* Al2O3: the α-Al2O3(0001) surface with 1 O and 3 H added, structure 43041a: PBEsol energy from the start -0.39 eV
* Re2Al(110) surface (I4/mmm, no. 139): GGA-PBE work function 4.7 eV
* calcium pyroantimonate (Fd-3m, no. 227), element: O, temperature: 1200, vacancies: 2: PET-MAD, by classical dynamics (remark: an upper limit) log10 of O's tracer diffusion coefficient (or its upper limit) at 1200 K with 2% of its sites empty, in dynamics under a universal potential -8.34 cm²/s, log10 of O's ionic conductivity (or its upper limit) at 1200 K with 2% of its sites empty, in dynamics under a universal potential -2.87 S/cm
* indium oxybromide (P4/nmm, no. 129): r2SCAN+rVV10 density 4.81 g/cm³, energy above competing phases 109 meV/atom, cohesive energy 3.73 eV/atom